Calculated properties

At the HSE06 on r2SCAN geometries level, a Zn atom (bonded to 4 O; 3.16 Å from the defect) at interstitial H (charge -1; as H on metal; nearest metals Zn at 1.7 Å, Zn at 1.7 Å, Zn at 3.2 Å, Ga at 3.3 Å and Ga at 3.3 Å) in amorphous gallium zinc oxide with an atomic Ga:Zn ratio of 1:1 (remark: such values missed their lab check; a learned potential made the glass; usually not the lowest form at this charge) shows a ⁶⁷Zn quadrupolar coupling constant C_Q of 16.6 MHz. At the HSE06 ΔSCF on r2SCAN geometries level, the Ti-Mg pair (TiZr–MgZr) in baddeleyite (ZrO2) (charge -2, atom: Ti with 7 O at 1.80 to 2.39 Å, part of the defect) (remark: such values missed their lab check, which had only other elements) shows a Ti 2p core-level binding energy shift relative to substitutional Ti on the Zr site in charge state 0 of -0.59 eV. At the dielectric-dependent range-separated hybrid r2SCAN level, Sb adatom on a freestanding GaSe monolayer (remark: the same atoms are lower as another defect; such values missed their lab check) shows a (0/-) defect level above the top of the valence band of 3.26 eV, a (0/-) defect level below the bottom of the conduction band of 0.48 eV and a (0/-1) transition level referenced to vacuum of -3.53 eV. According to r2SCAN, a Hf-on-Al substitution (HfAl) in Al1 Ru1 in Pm-3m (remark: not checked against measurements) has a defect formation energy of dissolved Hf, chemical potentials fixed by bulk Hf and bulk Al of -0.32 eV. At the HSE06 (relaxed in HSE06) level, oxygen interstitial (O_i) in amorphous Ga-Zn oxide with Ga:Zn = 1:2 (at a site where it rests at charge 0 as a peroxide ion, with O bonded to Zn at 1.97 Å, Ga at 2.21 Å, Zn at 2.24 Å, and O bonded to Zn at 1.93 Å, Zn at 2.00 Å, Fermi level at the conduction band minimum, against ½O2) (remark: a learned potential made the glass; not checked against measurements, and a related check on crystals missed; one site in one model; includes a lasting rearrangement of the glass) shows a formation energy in charge state -2 of -2.10 eV. According to r2SCAN on HSE06 geometries, the Ta-C pair (TaHf–CO) in monoclinic HfO2 in P2_1/c (charge +2, spin 1/2, on the O site with 3 Hf at a mean 2.08 Å, about C1 symmetry, nucleus: Hf with 6 O at 2.06 to 2.24 Å and 1 C at 2.28 Å, 2.28 Å from the atom with the most spin) has a net unpaired spin inside the atomic Voronoi polyhedron of 0.005 electrons. According to r2SCAN, a free-standing 1.4 nm thick (11-20) film of Ni2Al3 in P-3m1 (7 atomic layers, 300 K, current along [0001], by projection on atomic spheres) has a proportion of the total ballistic conductance G_bal on the Al and Ni atoms of plane 1 from the top of 18.5 %, a proportion of the total ballistic conductance G_bal on the Al and Ni atoms of plane 2 from the top of 14.6 %, a proportion of the total ballistic conductance G_bal on the Al and Ni atoms of plane 3 from the top of 11.4 % and a proportion of the total ballistic conductance G_bal on the Al and Ni atoms of plane 4 from the top of 11.2 %. At the PBE0-D3(BJ) on r2SCAN+rVV10 geometries level, the reaction P-O + H2S → P-SH + H-O of one molecule with one P-O bond in phosphosilicate glass with one P to eight Si (modelled as Si32P4O74) (at one 1.58 Å bond picked as typical, with the attacked P bonded to 4 O, and the leaving O to 2 P at an angle of 132° to the bond) (remark: the same calculation in r2SCAN+rVV10 missed its lab check on reaction energies; the glass is a bond-switching model) shows a net reaction energy E_rxn (reference: molecule in vacuum and empty glass matrix, negative values favorable) of 1.22 eV. According to r2SCAN, a Zn atom (bonded to 4 O; to 3 O without the defect; 3.96 Å from the defect) at an O vacancy holding two H (charge +2; as one H on metal and a hydroxyl; the missing O was bonded to 3 Ga; nearest metals Ga at 1.6 Å, Ga at 2.6 Å, Ga at 3.0 Å, Ga at 3.3 Å and Ga at 3.3 Å) in amorphous gallium zinc oxide with an atomic Ga:Zn ratio of 5:1 (remark: such values missed their lab check; a learned potential made the glass) has a ⁶⁷Zn quadrupolar coupling constant C_Q of -12.9 MHz and an asymmetry η_Q of the quadrupole coupling tensor of 0.76. According to harmonic transition-state theory on r2SCAN+rVV10//rev-vdW-DF2, the reaction SiH3Cl* → SiH3* + Cl* on Ni/Si-terminated NiSi(111) precovered with 6.9 Cl per nm² (1.16 nm² cell) (remark: the same calculation in rev-vdW-DF2 missed its lab check on clean surfaces' barriers; the surface itself rearranges; the layer rearranges into a higher form than its reference, and a lower one may exist; DFT didn't follow the whole path) has a log10 of the forward rate coefficient in s⁻¹ at 200 °C of -3.7, a log10 of the forward rate coefficient in s⁻¹ at 300 °C of -1.3, a log10 of the forward rate coefficient in s⁻¹ at 400 °C of 0.3 and a base-10 logarithm of the reaction probability per incident gas molecule at 300 °C, if not blocked by the layer of -13.8. At the r2SCAN+rVV10 level, a gain peak (mostly the N-H stretch of NH bonded to two Si) in the infrared difference spectrum (after less before, reacting groups only, field normal to the surface, 20 cm-1 line width) of the step N-H* + B2H6 → N-B2H5* + H2 on β-Si3N4(0001) with 6.0 NH2 and 6.0 NH per nm² (1.5 nm² cell) (remark: not checked against measurements; the product may have lower forms) shows an IR intensity gain per cell, expressed as a single line of equal peak height of 14 km/mol. At the r2SCAN level, osmium impurity atoms dissolved in Hf1 N1 in Fm-3m (chemical potentials bounded by the elemental phases or spontaneous vacancy formation, competing compounds not considered) (remark: not checked against measurements) shows an activation energy for interstitial diffusion at equilibrium under Hf-rich conditions, referenced to the most stable site of 6.01 eV and an activation energy for interstitial diffusion at equilibrium under N-rich conditions, referenced to the most stable site of 6.89 eV.